HSE06 on r2SCAN geometries gives an O atom (bonded to 2 In and 1 Ga; 3.52 Å from the defect) at interstitial H (charge -1; as a hydroxyl; nearest metals In at 2.5 Å, In at 2.7 Å, Zn at 2.8 Å, In at 2.8 Å and In at 3.1 Å) in low-density amorphous structure of InGaZnO₄ at 5.24 grams per cubic centimetre (remark: such values missed their lab check; a learned potential made the glass; metals trap two of the electrons, and in HSE06 such forms are almost never as stable as charge +1; includes a lasting rearrangement of the glass) a ¹⁷O quadrupole coupling C_Q (eQV_zz/h) of 5.73 MHz.